compound & space group & theory & remark & ΔH_mix relative to Y₃AgZn₂ (P4/mmm) and Y₃InZn₂ (P4/mmm) [meV per atom] \\
\hline
AgInY₆Zn₄ & #139 & LDA & doubtful: it includes the strain energy of another functional's geometry & 11.22 \\